Simulation summary

- amorphous Sn43In36Ge21 oxide: r2SCAN+rVV10 (remark: a learned potential made the glass) material density 6.274 g cm⁻³, elastic modulus (E) 104 GPa, cation coordination number (mean) 5.57, mean bond length ⟨d⟩ 2.059 Å, E_form -1.74 eV per atom
- a-SnO2–ZnO–Ga2O3 (71.1 mol% SnO2, 25.8 mol% ZnO, 3.1 mol% Ga2O3): r2SCAN+rVV10 (remark: a learned potential made the glass) material density 6.437 g cm⁻³, elastic modulus (E) 124 GPa, cation coordination number (mean) 5.50, mean bond length ⟨d⟩ 2.048 Å, E_form -1.74 eV per atom